Computed values

GGA-PBEsol predicts that TiSiCSn (R3m) (remark: doubtful: the cell is unstable against strain in DFT) has a c$_{11}$ of 94.67 GPa, a c$_{12}$ of 79.94 GPa, a c$_{13}$ of 61.48 GPa, a c$_{33}$ of 274.8 GPa and a c$_{44}$ of -224.0 GPa.

GGA-PBEsol gives Na$_2$CuPS$_4$ (I$\bar{4}$2m) (remark: doubtful: the cell is unstable against strain in DFT) a c$_{11}$ of 56.91 GPa, a c$_{12}$ of 40.97 GPa, a c$_{13}$ of 31.33 GPa, a c$_{33}$ of 83.93 GPa and a c$_{44}$ of -10.51 GPa.

HSE predicts that Mo2CuAl (P4/mmm) (remark: doubtful: the cell is unstable against strain in DFT) has a c$_{11}$ of 230.9 GPa, a c$_{12}$ of 276.5 GPa, a c$_{13}$ of 122.8 GPa, a c$_{33}$ of 311.6 GPa and a c$_{44}$ of 118.5 GPa.

SevenNet-l3i5+D3(BJ) (machine-learned potential) predicts that CaCd$_2$ZnTe$_4$ (R3m) has a c$_{11}$ of 49.24 GPa, a c$_{12}$ of 30.31 GPa, a c$_{13}$ of 27.29 GPa, a c$_{33}$ of 64.29 GPa and a c$_{44}$ of -1.19 GPa.

AM05 predicts that Au$_2$TiF$_6$ (P$\bar{3}$1m) (remark: doubtful: the cell is unstable against strain in DFT) has a c$_{11}$ of 46.99 GPa, a c$_{12}$ of 47.04 GPa, a c$_{13}$ of 68.16 GPa, a c$_{33}$ of 151.6 GPa and a c$_{44}$ of -17.11 GPa.

GGA-PBEsol gives Zr$_2$RhNiCu$_2$Al$_2$ (P$\bar{4}$m2) (remark: doubtful: the cell is unstable against strain in DFT) a c$_{11}$ of 219.3 GPa, a c$_{12}$ of 119.9 GPa, a c$_{13}$ of 140.0 GPa, a c$_{33}$ of 203.8 GPa and a c$_{44}$ of -15.69 GPa.

PET-OMAD-S+D3(BJ) (machine-learned potential) gives LaBr$_2$I (R$\bar{3}$m) (remark: doubtful: the cell is unstable against strain in DFT) a c$_{11}$ of 46.62 GPa, a c$_{12}$ of 47.61 GPa, a c$_{13}$ of 10.86 GPa, a c$_{33}$ of 47.21 GPa and a c$_{44}$ of 13.87 GPa.

SevenNet-0 (machine-learned potential) gives Rh$_3$Sb (P6$_3$/mmc) a c$_{11}$ of 254.0 GPa, a c$_{12}$ of 163.2 GPa, a c$_{13}$ of 145.4 GPa, a c$_{33}$ of 207.6 GPa and a c$_{44}$ of -24.01 GPa.

rVV10 predicts that BaSe$_2$O$_6$ (R3) has a c$_{11}$ of 23.81 GPa, a c$_{12}$ of 16.33 GPa, a c$_{13}$ of -1.40 GPa, a c$_{33}$ of 12.90 GPa, a c$_{44}$ of 0.40 GPa and a maximum zone-centre vibrational frequency of the computational cell of 818.8 cm-1.

PET-OMat-S (machine-learned potential) gives MoNiAl$_2$ (P4mm) (remark: doubtful: the cell is unstable against strain in DFT) a c$_{11}$ of 253.2 GPa, a c$_{12}$ of 72.11 GPa, a c$_{13}$ of 86.03 GPa, a c$_{33}$ of 193.5 GPa and a c$_{44}$ of -49.51 GPa.

PET-OMat-S (machine-learned potential) gives MnFeZn$_2$ (Fm$\bar{3}$m) (remark: doubtful: the cell is unstable against strain in DFT) a c$_{11}$ of 76.23 GPa, a c$_{12}$ of 108.9 GPa and a c$_{44}$ of 93.50 GPa.

GGA-PBEsol predicts that CsBrF$_2$ (P6$_3$/mmc) has a c$_{11}$ of 18.86 GPa, a c$_{12}$ of 11.11 GPa, a c$_{13}$ of 10.39 GPa, a c$_{33}$ of 15.17 GPa and a c$_{44}$ of -0.91 GPa.

PET-MAD-S 1.6 (machine-learned potential) gives Li$_2$HgSe (Fm$\bar{3}$m) a c$_{11}$ of 69.52 GPa, a c$_{12}$ of 10.26 GPa and a c$_{44}$ of -9.22 GPa.

GGA-PBEsol predicts that CsClF2 (R-3m) has a c$_{11}$ of 20.56 GPa, a c$_{12}$ of 13.12 GPa, a c$_{13}$ of 10.50 GPa, a c$_{33}$ of 12.55 GPa and a c$_{44}$ of -1.38 GPa.

PET-OMAD-S+D3(BJ) (machine-learned potential) predicts that KLi2Sb (R-3m) has a c$_{11}$ of 74.72 GPa, a c$_{12}$ of 1.59 GPa, a c$_{13}$ of 10.59 GPa, a c$_{33}$ of 1.58 GPa and a c$_{44}$ of 13.35 GPa.

EAM (force field) predicts that Mo3Cu2Al3 (P3m1) has a c$_{11}$ of 115.7 GPa, a c$_{12}$ of 86.20 GPa, a c$_{13}$ of 52.45 GPa, a c$_{33}$ of 158.9 GPa and a c$_{44}$ of -17.42 GPa.

GGA-PBEsol gives YNbSe$_4$ (I4$_1$/a) (remark: doubtful: the cell is unstable against strain in DFT) a c$_{11}$ of 86.49 GPa, a c$_{12}$ of 62.99 GPa, a c$_{13}$ of 42.07 GPa, a c$_{33}$ of 75.20 GPa and a c$_{44}$ of -1.19 GPa.

PET-OMat-S+D3(BJ) (machine-learned potential) gives AgSnSb (F-43m) a c$_{11}$ of 90.23 GPa, a c$_{12}$ of 56.20 GPa and a c$_{44}$ of -3.28 GPa.

GGA-PBEsol gives HfMnPtRh (F$\bar{4}$3m) (remark: doubtful: the cell is unstable against strain in DFT) a c$_{11}$ of 121.2 GPa, a c$_{12}$ of 223.3 GPa and a c$_{44}$ of 83.33 GPa.

r²SCAN predicts that V$_3$In (Pm$\bar{3}$n) (remark: doubtful: the cell is unstable against strain in DFT) has a c$_{11}$ of 174.7 GPa, a c$_{12}$ of 158.4 GPa and a c$_{44}$ of -18.78 GPa.

MACE-MPA-0 (machine-learned potential) predicts that Ga5B3N6As2 (P3m1) has a c$_{11}$ of 119.6 GPa, a c$_{12}$ of 158.8 GPa, a c$_{13}$ of 14.37 GPa, a c$_{33}$ of 113.5 GPa and a c$_{44}$ of 17.02 GPa.

GGA-PBEsol predicts that RbLiCl$_2$ (P4/nmm) (remark: doubtful: the cell is unstable against strain in DFT) has a c$_{11}$ of 26.77 GPa, a c$_{12}$ of 34.59 GPa, a c$_{13}$ of 5.89 GPa, a c$_{33}$ of 39.86 GPa and a c$_{44}$ of 6.23 GPa.

GGA-PBEsol predicts that Mg2HgBN3 (P63/mmc) (remark: doubtful: the cell is unstable against strain in DFT) has a c$_{11}$ of 105.5 GPa, a c$_{12}$ of 155.6 GPa, a c$_{13}$ of 42.20 GPa, a c$_{33}$ of 230.9 GPa and a c$_{44}$ of 15.20 GPa.

SevenNet-l3i5 (machine-learned potential) predicts that La2FeCoO6 (R-3) has a c$_{11}$ of 153.8 GPa, a c$_{12}$ of 94.54 GPa, a c$_{13}$ of 52.90 GPa, a c$_{33}$ of 181.5 GPa and a c$_{44}$ of -2.17 GPa.

GGA-PBEsol gives AuBr6Cs (#148) (remark: doubtful: the cell is unstable against strain in DFT) a c$_{11}$ of 15.71 GPa, a c$_{12}$ of 7.98 GPa, a c$_{13}$ of 6.79 GPa, a c$_{33}$ of 25.11 GPa and a c$_{44}$ of -1.80 GPa.

PET-OMAD-S (machine-learned potential) gives CaBeSe$_2$ (I$\bar{4}$2d) (remark: doubtful: the cell is unstable against strain in DFT) a c$_{11}$ of 116.9 GPa, a c$_{12}$ of 52.21 GPa, a c$_{13}$ of 35.48 GPa, a c$_{33}$ of 37.45 GPa and a c$_{44}$ of 15.61 GPa.

MACE-MPA-0 (machine-learned potential) predicts that Ba2InBiO6 (R-3) (remark: doubtful: the cell is unstable against strain in DFT) has a c$_{11}$ of 153.9 GPa, a c$_{12}$ of 113.2 GPa, a c$_{13}$ of 64.82 GPa, a c$_{33}$ of 178.1 GPa and a c$_{44}$ of 35.45 GPa.

PET-OMat-S (machine-learned potential) gives RbCsSe (P4/nmm) a c$_{11}$ of 17.44 GPa, a c$_{12}$ of 3.14 GPa, a c$_{13}$ of 7.53 GPa, a c$_{33}$ of 27.32 GPa and a c$_{44}$ of -4.02 GPa.

GGA-PBEsol predicts that HfSnO$_4$ (I4$_1$/amd) (remark: doubtful: the cell is unstable against strain in DFT) has a c$_{11}$ of 307.4 GPa, a c$_{12}$ of 102.3 GPa, a c$_{13}$ of 131.1 GPa, a c$_{33}$ of 422.1 GPa and a c$_{44}$ of 59.66 GPa.

EAM (force field) predicts that CoAl3 (P63/mmc) has a c$_{11}$ of -65.51 GPa, a c$_{12}$ of 182.9 GPa, a c$_{13}$ of 46.65 GPa, a c$_{33}$ of 141.1 GPa and a c$_{44}$ of 3.37 GPa.

PET-OMat-S (machine-learned potential) gives Zn2Ga2Sn (P-3m1) a c$_{11}$ of 51.15 GPa, a c$_{12}$ of 46.44 GPa, a c$_{13}$ of 49.10 GPa, a c$_{33}$ of 72.61 GPa and a c$_{44}$ of 7.15 GPa.

MACE-MPA-0 (machine-learned potential) gives Sr$_4$CoAu (P4/mmm) a c$_{11}$ of 31.11 GPa, a c$_{12}$ of 25.63 GPa, a c$_{13}$ of 4.29 GPa, a c$_{33}$ of 50.75 GPa and a c$_{44}$ of -0.83 GPa.